GeSb2Se2Te2 [R-3m], +2% biaxial strain in the (10-10) plane
functional: r2SCAN meta-GGA
calculated band gap: 0.0 eV

H2SeSr2 [#139]
functional: DFT (PBEsol)
formation energy: -1.2 eV atom⁻¹

Pd7Sb [Fm-3m]
functional: r2SCAN meta-GGA
formation energy: -0.2 eV atom⁻¹

AlPdRhZr [#119]
functional: DFT-LDA
calculated band gap: 0.0 eV